DFT results

Compound	Space group	Functional	Bulk modulus B_0 [GPa]
tetragonal InY2La	P4/mmm, no. 123	r²SCAN	38
monoclinic Ca4PCl5	C2/m, no. 12	r²SCAN	25